{"compound": "Rb5InPb8", "space_group": "R-3m", "method": "r2SCAN + SOC", "spin-orbit-induced spin splitting in the valence band [meV]": 0.00, "spin-splitting coefficient αVB [eV Å]": 0.00, "CB spin splitting [meV]": 0.00, "k-linear conduction-band spin-splitting coefficient [eV Å]": 0.00}
{"compound": "C18H12ClCu2N4O2", "space_group": "Ama2", "method": "r2SCAN+rVV10", "average Bader charge of Cu [e]": 0.91, "average Bader charge of C [e]": 0.31, "average Bader charge of O [e]": -1.21, "average Bader charge of N [e]": -1.32, "average Bader charge of H [e]": 0.10, "average Bader charge of Cl [e]": -0.75}
{"compound": "Sn2PaIn3Te6", "space_group": "C2/m, monoclinic", "method": "r2SCAN+rVV10", "cell volume per atom [Å³/atom]": 33.6}
{"compound": "Tl2SrMnF6", "space_group": "Pmmn", "method": "r2SCAN+U", "Mn local moment [μB]": 4.23}
{"compound": "WNaCl6", "space_group": "C2/c, monoclinic", "method": "r2SCAN+U+rVV10", "formation energy [eV atom⁻¹]": -1.23}
{"compound": "Ru5VTa6", "space_group": "Cmmm, orthorhombic", "method": "r2SCAN", "C11 [GPa]": 370, "C12 [GPa]": 196, "C13 [GPa]": 221, "C22 [GPa]": 370, "C23 [GPa]": 221, "C33 [GPa]": 324}
{"compound": "AuZrY", "space_group": "P21/m, monoclinic", "method": "r2SCAN", "mean Y Bader volume [Å³]": 16.8, "mean Zr Bader volume [Å³]": 21.0, "mean Au Bader volume [Å³]": 34.1}
{"compound": "Ca3Ag2Zn", "space_group": "P4/mmm", "method": "r2SCAN", "closest Ca–Zn contact distance [Å]": 3.16, "closest Ca–Ag contact distance [Å]": 3.19}
{"compound": "BaAuF4", "space_group": "I4/mcm", "method": "r2SCAN", "modulus of the Au atomic spin moment with SO coupling [μB]": 0.56}
{"compound": "gadolinium pyrogermanate", "space_group": "C2/m, monoclinic", "method": "r2SCAN", "bulk modulus B0 [GPa]": 125}
{"compound": "NiPt2Ge", "space_group": "I4/mcm, tetragonal", "method": "r2SCAN", "cell volume per atom [Å³/atom]": 14.0}
{"compound": "MoTa2Sr3O9", "space_group": "P-3m1, trigonal", "method": "r2SCAN+U", "calculated energy gap for the semiconducting spin direction [eV]": 2.23}
{"compound": "MgLa2Te4", "space_group": "I-42d, tetragonal", "method": "r2SCAN+rVV10 shifted to the HSE06 gap", "refractive index n (λ → ∞)": 3.15, "clamped-ion dielectric permittivity ε(∞)": 9.91, "n at 589 nm": 3.89, "long-wavelength Δn": 0.006, "refractive-index anisotropy at 589 nm": 0.070, "photon energy at which the direct absorption coefficient reaches 1 μm⁻¹ [eV]": 1.78}
{"compound": "C13H13NO6", "space_group": "P-1, triclinic", "method": "r2SCAN+rVV10", "E_above_hull [meV per atom]": 326, "cohesive energy of the solid [eV atom⁻¹]": 4.90, "ρ_calc [g/cm³]": 1.53}
{"compound": "ZnCuIrBa", "space_group": "R3m, rhombohedral", "method": "r2SCAN", "closest Ir–Zn contact distance [Å]": 2.53, "closest Cu–Zn contact distance [Å]": 2.55, "closest Ba–Cu contact distance [Å]": 3.00}
{"compound": "Sn2Ga3CuY3", "space_group": "P-62m, hexagonal", "method": "r2SCAN", "remark": "metallic, and in good metals electrons carry most of the heat", "bulk/shear modulus ratio": 1.91, "speed of sound (longitudinal) [km s⁻¹]": 4.36, "shear-wave speed cs [km s⁻¹]": 2.42, "Debye-averaged speed of sound [km s⁻¹]": 2.69, "Debye temp. [K]": 287, "κL,min [W/(m·K)]": 0.65}